First-principles data

Q: What does transition-state theory on PBEsol with r2SCAN+rVV10's prefactor give for a single Ir adatom at a close-packed step of Ag(100) (remark: the same calculation in r2SCAN+rVV10 missed its lab check on barriers; the adatom is metastable, as it's lower once it enters or rearranges the surface)?
A: The Γ_hop per path on the terrace at 25 °C is 2.7e-10 s⁻¹, the Γ_hop per path on the terrace at 100 °C is 7.5e-06 s⁻¹, the Γ_hop per path on the terrace at 250 °C is 0.87 s⁻¹ and the Γ_hop per path on the terrace at 400 °C is 560 s⁻¹.

Task: estimate the transition-state theory on PBEsol result for a single adatom of Au at a step of type A (square microfacet) on Ru(0001) (remark: the same calculation in r2SCAN+rVV10 missed its lab check on barriers; only a scale, as the barrier is under 3 kT).
Answer: Γ_hop per path on the terrace at 250 °C 7.9e+10 s⁻¹ and Γ_hop per path on the terrace at 400 °C 1.4e+11 s⁻¹

Task: estimate the transition-state theory on RPBE with PBEsol's prefactor result for a single Ag atom adsorbed at the B step edge (triangular microfacet) of Ti(0001) (remark: the same calculation in r2SCAN+rVV10 missed its lab check on barriers; only a scale, as the barrier is under 3 kT).
Answer: Γ_hop per path on the terrace at 25 °C 2.1e+11 s⁻¹, Γ_hop per path on the terrace at 100 °C 3.1e+11 s⁻¹, Γ_hop per path on the terrace at 250 °C 4.8e+11 s⁻¹ and Γ_hop per path on the terrace at 400 °C 6.2e+11 s⁻¹